AgBi2O3F (P21/m, no. 11) was studied in r2SCAN+rVV10, where its isochoric specific heat at 298 K equals 0.259 J/(g K). ordered Cd0.5Zn0.5Te (I-42d, no. 122) was studied in r2SCAN+rVV10, where its isochoric specific heat at 298 K equals 0.223 J/(g K). lanthanum chromium oxide (La2Cr3O12) (Fddd, no. 70) was studied in DFT-r2SCAN, where its isochoric specific heat at 298 K equals 0.495 J/(g K). BaBiGaO4 (P21/m) was studied in DFT-r2SCAN, where its isochoric specific heat at 298 K equals 0.298 J/(g K). nickel tin fluoride (NiSnF6) (R-3, no. 148) was studied in r2SCAN+U, where its isochoric specific heat at 298 K equals 0.565 J/(g K). Within r2SCAN+rVV10, lanthanum bismuth sulfide (La3BiS6) (R-3, no. 148) is found to have an isochoric specific heat at 298 K of 0.287 J/(g K). Within DFT-r2SCAN, gamma-tellurium dioxide is found to have an isochoric specific heat at 298 K of 0.367 J/(g K). Ca3SnTe4 (P4/mmm) was studied in r2SCAN+rVV10, where its isochoric specific heat at 298 K equals 0.259 J/(g K). Within DFT-r2SCAN, BiCrO4F (C2/m, no. 12) is found to have an isochoric specific heat at 298 K of 0.392 J/(g K). Within DFT-r2SCAN, magnesium tin nitride (Pna21, no. 33) is found to have an isochoric specific heat at 298 K of 0.425 J/(g K). Within r2SCAN+rVV10, BiTaF8 (P21/m) is found to have an isochoric specific heat at 298 K of 0.387 J/(g K). Within DFT-r2SCAN, K2Zn(SeO3)2 (R-3m) is found to have an isochoric specific heat at 298 K of 0.557 J/(g K).